α-cristobalite SiO2(101) surface with 4.9 single silanol groups per nm², band of the bend of OH bonded to Si (mixed with the Si-O stretch of O bonded to Hf and Si; the higher in wavenumber of 2 such; one mode per cell) at the reacting site before the step O-Hf(C5H5)(OH)2* + H2O → O-Hf(OH)3* + CpH (earlier: HfCp(NMe2)3 binds at O-H and loses NMe2 as HNMe2, then H2O replaces the grafted group's NMe2 with OH, releasing HNMe2 (twice)), A_cell = 1.6 nm² | rev-vdW-DF2 (remark: such values missed their lab check in r2SCAN+rVV10) | harmonic normal-mode frequency 1072 cm-1